Calculations on the reaction NiCl2* → NiCl* + Cl* on Al/Ni-terminated NiAl(110) precovered with 22.4 Ni per nm² (0.94 nm² cell) with harmonic transition-state theory on rev-vdW-DF2 (remark: this method missed its lab check on clean surfaces' barriers; the saddle has no imaginary mode on a rigid slab; the surface itself rearranges; the program warned about an electronic state; the layer rearranges into a higher form than its reference, and a lower one may exist; the saddle is mainly another motion than the bond's breaking) yield a log10 of the fraction of gas-phase collisions with the surface that lead to reaction at 300 °C of 0.0.
Calculations on SiH₃Cl* ⟶ SiH₂Cl* + H* on a 17.7 nm⁻² Pt-precovered, Si-terminated PtSi(011) surface (b < a < c) (1.58 nm² surface supercell) with harmonic transition-state theory on rev-vdW-DF2 (remark: this method missed its lab check on clean surfaces' barriers; the path may rise further; only an estimate, as no saddle converged; further bonds break past the saddle) yield a log10 of the fraction of gas-phase collisions with the surface that lead to reaction at 300 °C of 0.0.
With harmonic transition-state theory on optB88-vdW//rev-vdW-DF2, we obtain for the dissociation of adsorbed H₂O into adsorbed OH and H on Cl-precovered Mo(321) (7.2 Cl atoms per nm²) (1.11 nm² surface supercell) (remark: the same calculation in rev-vdW-DF2 missed its lab check on clean surfaces' barriers; any barrier to entering the layer is left out) a log₁₀ of the reaction probability per gas-surface collision at 300 °C, without blocking by the layer of -0.1.
With harmonic transition-state theory on r2SCAN+rVV10//rev-vdW-DF2, we obtain for the dissociation of adsorbed RuOF₄ into adsorbed RuOF₃ and F on B-precovered Ru(0001) (23.6 B atoms per nm²) (1.02 nm² surface supercell) (remark: the same calculation in rev-vdW-DF2 missed its lab check on clean surfaces' barriers; the layer has a lower arrangement that the search missed; the search may have missed a lower arrangement of the layer; may be too fast, as any rise to the separated fragments isn't counted) a log10 of the fraction of gas-phase collisions with the surface that lead to reaction at 300 °C of 0.0.
With harmonic transition-state theory on RPBE//rev-vdW-DF2, we obtain for the CO₂* → CO* + O* elementary reaction on Si-terminated Mo₃Si ((110) facet) with an O precoverage of 17.0 per nm² (1.35 nm² surface supercell) (remark: the layer has a lower arrangement that the search missed; the surface itself rearranges; counts from the reactant's rearranged layer; the top may be too high, as its layer is in a higher form than the reactant's; the search may have missed a lower arrangement of the layer; may include a further rebuilding of the surface) a log₁₀ of the reaction probability per gas-surface collision at 300 °C, without blocking by the layer of -21.9.
Calculations on the reaction Rh(C2H4)2(acac)* → Rh(CH3C(O)CHC(CH2)O)(C2H4)2* + H* on Rh(111) precovered with 10.2 Si per nm² (1.57 nm² cell, acac: acetylacetonate) with harmonic transition-state theory on rev-vdW-DF2 (remark: this method missed its lab check on clean surfaces' barriers; the surface itself rearranges; may be too fast, as any rise to the separated fragments isn't counted) yield a log10 of the fraction of gas-phase collisions with the surface that lead to reaction at 300 °C of 0.0.
Calculations on O₂(ads) → 2 O(ads) on Cp-covered Ir(111) (1.2 Cp nm⁻²) (1.61 nm² surface supercell) with harmonic transition-state theory on optB88-vdW//rev-vdW-DF2 (remark: the same calculation in rev-vdW-DF2 missed its lab check on clean surfaces' barriers; any barrier to entering the layer is left out) yield a log₁₀ of the reaction probability per gas-surface collision at 300 °C, without blocking by the layer of 0.0.
Calculations on the reaction SiH3N(CH3)2* → N(CH3)2* + SiH3* on Co/Si-terminated CoSi(100) precovered with 1.3 iPr-amd per nm² (1.56 nm² cell, iPr-amd: N,N'-diisopropylacetamidinate) with harmonic transition-state theory on optB88-vdW//rev-vdW-DF2 (remark: the same calculation in rev-vdW-DF2 missed its lab check on clean surfaces' barriers; the program warned about an electronic state; only an estimate, as no saddle converged; may be too fast, as any rise to the separated fragments isn't counted) yield a log₁₀ of the reaction probability per gas-surface collision at 300 °C, without blocking by the layer of -5.4.